The (110) facet of molybdenum nickel phosphide (Mo2NiP) in #12 was studied in RPBE (remark: on (110), next to Mo and Ni), where its dissociative adsorption barrier of gas-phase N2 (RPBE) equals 1.33 eV, its dissociation barrier of adsorbed N2 (RPBE) equals 1.78 eV, its RPBE energy of the N2 dissociation transition state relative to the gas-phase molecule and clean surface equals 1.33 eV and its RPBE energy of N2 fragments coadsorbed on neighboring sites equals -0.77 eV.
The (001) facet of Mg-Pd-In compound MgPdIn3 in #12 was studied in RPBE (remark: on (001), next to In, Mg and Pd), where its dissociative adsorption barrier of gas-phase N2 (RPBE) equals 4.14 eV and its RPBE energy of the N2 dissociation transition state relative to the gas-phase molecule and clean surface equals 4.14 eV.